interstitial O in amorphous In-Ga-Zn oxide (In:Ga:Zn = 2:1:2) (at a site where it rests at charge 0 as a peroxide ion, with O bonded to Ga at 1.97 Å, In at 2.24 Å, and O bonded to Zn at 1.98 Å, Zn at 2.00 Å, Zn at 2.43 Å, Fermi level at the conduction band minimum, against ½O2) was studied in DFT (r2SCAN) (remark: a learned potential made the glass; not checked against measurements, and a related check on crystals missed; one site in one model; a lower form exists), where its formation energy of the defect in the -2 charge state equals -0.67 eV.
Within transition-state theory on RPBE//r²SCAN+rVV10, the reaction O-H* + GaMe3 → O-GaMe2* + CH4 (first ligand exchange) on hydroxylated α-Al2O3 (0001) with terminal and bridging OH densities of 5.1 and 5.1 nm⁻² respectively (slab area 1.37 nm² per cell) (remark: r2SCAN+rVV10 missed its lab check on barriers) is found to have a base-10 logarithm of the forward reaction rate (s⁻¹ per vacant site) for the gaseous reactant at 1 Torr and 100 °C of -14.6, a base-10 logarithm of the forward reaction rate (s⁻¹ per vacant site) for the gaseous reactant at 1 Torr and 200 °C of -11.8, a base-10 logarithm of the forward reaction rate (s⁻¹ per vacant site) for the gaseous reactant at 1 Torr and 300 °C of -9.8 and a base-10 logarithm of the forward reaction rate (s⁻¹ per vacant site) for the gaseous reactant at 1 Torr and 400 °C of -8.5.
Within one-shot HSE06 on r²SCAN+rVV10 orbitals and geometries, a free-standing α-Ga2O3(10-10) thin film (corundum, R-3c, 10 cation layers) (indices defined for lattice constants 5.0, 5.0, 13.4 Å, nothing adsorbed) (remark: this method missed its lab check; the k-mesh can miss a band edge) is found to have a bulk-referenced ionization potential (average of the two surfaces) of 8.58 eV.
Within DD-PBE0 on HSE06 geometries, Sr on Al's site in wurtzite AlN in P63mc (charge +2, spin 3/2, about Cs symmetry, nucleus: Sr with 5 N at 2.26 to 2.93 Å, part of the defect, 2.3 Å from the atom with the most spin) (remark: the ground state is unsure; rough, as it's sensitive to the k-mesh; the isotropic part lacks core polarization) is found to have an isotropic HFC of ⁸⁷Sr of -36.6 MHz and an axial part (A∥ − A_iso)/2 of the ⁸⁷Sr hyperfine interaction of 2.96 MHz.
SiH3Br(ads) → SiH2Br(ads) + H(ads) on clean Si-terminated ZrSi2(021), axes c < a < b was studied in rev-vdW-DF2 (remark: this method missed its lab check), where its activation energy from the adsorbed reactant equals 0.19 eV and its ETS relative to the gas-phase reactant equals -0.34 eV.
Within RPBE at r²SCAN's lattice, the N_O–Si_Hf center in hafnon (hafnium silicate) (charge 0, Cs symmetry, local vibrational mode: the highest of 3, mainly a stretch of Si-N, in a phonon gap) (remark: its lab check passed, but had no case like this; may depend on the cell's size and k-points) is found to have an ω_harm of 824 1/cm.
Within DFT (r2SCAN), an O atom (bonded to 2 In and 1 Ga; 3.20 Å from the defect) at interstitial H (charge -1; as a hydroxyl; nearest metals Ga at 2.4 Å, In at 2.7 Å, In at 2.7 Å, In at 2.9 Å and In at 3.1 Å) in amorphous InGaZnO_x (In/Ga/Zn molar ratio 4/1/1) (remark: such values missed their lab check; a learned potential made the glass; metals trap two of the electrons, and in HSE06 such forms are almost never as stable as charge +1; includes a lasting rearrangement of the glass) is found to have a C_Q(¹⁷O) of 5.35 MHz and a ηQ of 0.47.
Within hybrid DFT (HSE06), N2 as a molecular interstitial in an amorphous oxide with cation composition Ga:Zn = 1:1 (mean for sites next to voids, Fermi energy at the conduction band edge, with respect to gaseous N2) (remark: a learned potential made the glass; not checked against measurements; without dispersion) is found to have a formation energy of the defect in the 0 charge state of 1.22 eV.
Within DFT-PBEsol, interstitial Co in cubic Sc2O3 in Ia-3 (in the lowest form on its migration path) (remark: not checked against measurements) is found to have a relaxation volume ΔV_rel of the +1 charge state, Fermi energy at the valence band edge of 5.8 Å3 and a relaxation volume ΔV_rel of the +1 charge state, Fermi energy at the conduction band edge of 6.8 Å3.
An In atom (bonded to 6 O at 2.10 to 2.48 Å) in amorphous InGaZnO_x (In/Ga/Zn molar ratio 5/1/3) (melt-quench model no. 6, without defects) was studied in DFT (r2SCAN) (remark: such values missed their lab check, which had only other elements; a learned potential made the glass), where its ¹¹⁵In C_Q equals -127 MHz and its ηQ equals 0.59.
Within r²SCAN+rVV10, the reaction Sn-O-H* + SiMe3(NMe2) → Sn-O-SiMe3* + HNMe2 (next cycle's ligand exchange; following O-H* + SnCl4 → O-SnCl3* + HCl and then O-SnCl3* + H2O → O-SnCl2(OH)* + HCl and then O-SnCl2(OH)* + H2O → O-SnCl(OH)2* + HCl and then O-SnCl(OH)2* + H2O → O-Sn(OH)3* + HCl; the grafted Sn is bonded to one O and one OH of the surface) on OH-terminated α-cristobalite SiO2(101) with 4.9 OH nm⁻² as single silanols (slab area 1.63 nm² per cell) (remark: the reference surface relaxed to a lower form; the saddle covers only a later part of the step; the starting fragment isn't quite the equation's) is found to have a zero-point correction to the activation barrier (from the start of the path) of 0.00 eV and a change in zero-point energy from the separated reactants to the transition state of 0.03 eV.
A surface Si atom (bonded to H, Si and Ge, and to C of the adsorbate; 0.1 Å above the adsorbate-free surface's top heavy atom) beside reacted C2H2 (inserted into a surface Ge-Si bond) on Si0.5Ge0.5(100)-(2×1), with one H on each dimer atom (coverage 0.82 per nm²) was studied in PBEsol ΔSCF on r²SCAN+rVV10 geometries (remark: one random arrangement of the alloy; other products may be lower), where its Si 2p3/2 BE (vs. E_vac of the adsorbate-free surface, one-point calibration to experiment) equals 104.36 eV and its binding energy offset of the silicon 2p3/2 photoemission peak from the substrate's own peak equals 0.28 eV.